Simulation summary

| Crystal | Symmetry | System | Theory | Result |
|---|---|---|---|---|
| Ca4SbSe2Cl | I4/mmm | on the lattice of Ca4AsSe2Cl | MACE-MPA-0 (machine-learned potential) | GH 31.06 GPa; Hill-averaged Young's modulus 77.72 GPa; second-order elastic constant C11 136.0 GPa; second-order elastic constant C12 21.58 GPa; second-order elastic constant C13 19.05 GPa; second-order elastic constant C33 87.47 GPa |
| OsBaF6 | R-3m | - | PBEsol+SOC | total magnetic moment per atom 0.18 μB per atom |
| Pb3ZnTe4 | R-3m | - | PET-MAD-S 1.6 (machine-learned potential) | lowest zone-center optical phonon frequency (negative if imaginary) -36.98 cm^-1 |
| SrP3 | C2/m | at 1 GPa | sX-LDA | theoretical Eg 0.00 eV |